Simulation summary

## orthorhombic Cs2CdGe3S8 in P212121
BLYP results
remark: it relaxed far from the starting structure
heat of formation: -0.73 eV atom⁻¹

## alpha-lithium iridate
rev-vdW-DF2 results
heat of formation: -1.51 eV atom⁻¹